First-principles data

formula & symmetry & case & method & result \\
\hline
AlB$_3$As$_4$ & R3m, rhombohedral & on the lattice of AlB3P4 & r2SCAN & average nearest-neighbor distance 2.023 angstrom; d$_{avg}$ (As site to first-shell neighbours) 2.021 angstrom \\
Nb$_4$AuGaC$_2$ & P$\bar{6}$m2, hexagonal & - & PET-MAD-S 1.6 (machine-learned potential) & E$_f$ -0.56 eV/atom \\
LiIrSe2 & R-3m & - & DSH & calculated direct band gap 2.054 eV \\
ordered Sc$_2$Te$_{0.5}$Se$_{2.5}$ & C2, monoclinic & - & PBEsol & E$_f$ -1.58 eV/atom \\
Na$_2$AlH$_5$ & P4/mmm, tetragonal & - & SevenNet-0 (machine-learned potential) & E$_f$ -0.18 eV/atom \\
HgZn4SSe4 & I-4m2 & - & HSE06 & ρ 5.693 g/cc; average nearest-neighbor distance 2.461 angstrom; lattice parameter along the a axis 4.046 angstrom; cell length c 28.87 angstrom; average distance from the Hg site to its 4 nearest neighbors 2.644 angstrom \\
ordered Sc$_{0.4}$In$_{0.2}$Al$_{0.4}$N & R$\bar{3}$m, rhombohedral & - & r2SCAN & lattice parameter along the a axis 3.082 angstrom; cell length c 37.84 angstrom; ρ 5.262 g/cc; average nearest-neighbor distance 2.152 angstrom \\
SnMgSe$_2$ & P6$_3$mc, hexagonal & - & rVV10 & min. optical phonon freq. at Γ (imag. as negative) 22.86 cm⁻¹ \\